WHg7As8P8 (#1) / hybrid DFT (HSE06) / calculated E_gap 0.00 eV
HfZr2Ni4Sb4 (110) (#111), slab: large / the study of adsorption in BEEF-vdW (on RPBE's structures) / BEEF-vdW ensemble spread of the C* binding energy 0.15 eV / σ(E_ads) of CH3 from the BEEF-vdW ensemble 0.16 eV / standard deviation of E_ads(C) − E_ads(CH3) over the BEEF-vdW ensemble 0.20 eV
tungstenite (tungsten disulfide) (#194), Sb-on-S substitution (SbS) / the study of a defect (r2SCAN+rVV10, against HSE06's band edges) / ΔH_f of the defect at E_F = E_VBM + E_g/2 in its most favorable growth limit 0.98 eV
zircon-type yttrium arsenate (100) / G0W0@r2SCAN, with the vacuum from r2SCAN / G0W0 electron affinity of the most stable surface 2.58 eV / G0W0 ionization potential of the most stable surface 9.76 eV
V2O3(OH)2 (C2/m) / r2SCAN+U+rVV10 / shear modulus μ 36 GPa / Young's modulus 94 GPa
rutile TiO2 (P42/mnm) / r2SCANh / calculated min. direct gap 3.10 eV / crystallographic density D_x 4.29 g cm⁻³ / E_hull (compound itself excluded from the hull) 15 meV atom⁻¹; vs experiment: smallest direct gap = 3.2 eV (rutile), density = 4.26 g/cm³ (rutile, white pigment)
NaCuO2 (C2/m) / RPA on RPBE's orbitals, for r2SCAN's lowest face / RPA surface energy 0.37 J m⁻²
lithium triniobate (#14), Cr-on-Nb substitution (CrNb) / the study of a defect in HSE06 (with r2SCAN's lattice and size correction) / E_C − E_D (HSE06) 3.16 eV / defect acceptor ionization energy E_A − E_V calculated with HSE06 2.08 eV / depth of the deepest CTL from the closest band edge (HSE06 hybrid functional) 2.22 eV
Cd2SeS (#156) / a search for surface states (r2SCAN+rVV10) (remark: may differ on a face or cut of like energy) / calculated in-gap extent of unoccupied surface states below the bulk CBM 0.00 eV / calculated band gap narrowing due to occupied surface states 0.13 eV / calculated energy range of the band gap covered by surface states 0.13 eV
CaMgGe (001) (#129) / DFT (r2SCAN) (remark: on (001), N next to Ca, H to Ca and Ge) / r2SCAN activation energy for NH3 dissociation from the gas phase 0.21 eV / dissociation barrier of adsorbed NH3 (r2SCAN) 0.96 eV / r2SCAN transition-state energy for NH3 dissociation 0.21 eV
Ga3W(NO2)4(NO3)16 (#1) / r2SCAN+rVV10 / shear modulus μ 8 GPa / Young's modulus 20 GPa
UZrC2 (R-3m) / DFT (r2SCAN) / shear modulus μ 118 GPa / Young's modulus 287 GPa
HgZnS2 (102) (#122) / DFT (r2SCAN) / surface energy 0.37 J m⁻²
AgIn5Se4S4 (#111) / r2SCAN+rVV10 / magnetic moment per atom 0.00 μ_B/atom
PbMg12Cd3Te16 (I-43m) / HSEsol / calculated band gap including spin-orbit coupling 2.09 eV / crystallographic density D_x 4.40 g cm⁻³ / E_hull (compound itself excluded from the hull) 27 meV atom⁻¹
BaMg2Pt (#63) / r2SCAN+rVV10 / magnetic moment per atom 0.00 μ_B/atom
Zr2RhAu3 (#99) / DFT (r2SCAN) / shear modulus μ 38 GPa / Young's modulus 106 GPa
Al3BC3 (10-10) (#194) / r2SCAN+rVV10 / surface energy 1.84 J m⁻²
NaBi4Cu3W8O32 (#2) / hybrid DFT (HSE06) / calculated E_gap 2.58 eV
Ga4TiO8 (20-1) (#12) / band alignment (HSE06, as a correction to r2SCAN) / HSE06 electron injection barrier from cubic SiC -1.25 eV / E_v(cubic SiC) − E_v at the HSE06 level 3.29 eV / lowest carrier injection barrier from cubic-phase SiC calculated with HSE06 for the lowest-energy facet -1.25 eV
Pr2Ni7P4 (#31) / DFT (r2SCAN) / E_f -0.87 eV/atom
TeSeO4 (#46), Bi-on-Se substitution (BiSe) / the study of a defect (r2SCAN, against HSE06's band edges) / ΔH_f of the defect at E_F = E_VBM + E_g/2 in its most favorable growth limit 0.84 eV
Mg2PtGe (#194) / DFT (r2SCAN) / lowest formation energy of an A_B + B_A antisite defect pair 0.86 eV
Sc4O5 (001) (#87) / DFT (r2SCAN) / surface energy 1.10 J m⁻²